Calculated properties

r2SCAN+rVV10 predicts that tetragonal Ta2SrKO6 [No. 123] has a bulk modulus B_0 of 210 GPa.
r²SCAN predicts that monoclinic NiY2 [No. 12] has a bulk modulus B_0 of 52 GPa.
r²SCAN gives MnNb2O6 [Pbcn] a bulk modulus B_0 of 147 GPa.
r²SCAN gives cubic YGd3O6 [No. 206] a bulk modulus B_0 of 143 GPa.
r²SCAN gives monoclinic RuGaO4 [No. 13] a bulk modulus B_0 of 223 GPa.
r²SCAN gives half-Heusler SnNiTh a bulk modulus B_0 of 105 GPa.
r²SCAN predicts that orthorhombic HfSr2S4 [No. 61] has a bulk modulus B_0 of 62 GPa.
r²SCAN predicts that tetragonal hafnium monosulfide [No. 129] has a bulk modulus B_0 of 132 GPa.
r²SCAN gives Gd2Si2O7 [Pnma] a bulk modulus B_0 of 117 GPa.
r2SCAN+rVV10 predicts that LuAl7Si16O40(O2)4 [P1] has a bulk modulus B_0 of 62 GPa.
r²SCAN gives Heusler SnNi2Mg a bulk modulus B_0 of 130 GPa.
r²SCAN gives cubic Laves phase Ir2Nd a bulk modulus B_0 of 200 GPa.
r2SCAN+U predicts that monoclinic TiAlFeO5 [No. 12] has a bulk modulus B_0 of 195 GPa.
r²SCAN predicts that rhombohedral Zn7Ti6 [No. 166] has a bulk modulus B_0 of 119 GPa.
r²SCAN predicts that LaMg4Rh2 [P42/mnm] has a bulk modulus B_0 of 69 GPa.
r2SCAN+rVV10 gives monoclinic InMg2SbN4 [No. 7] a bulk modulus B_0 of 132 GPa.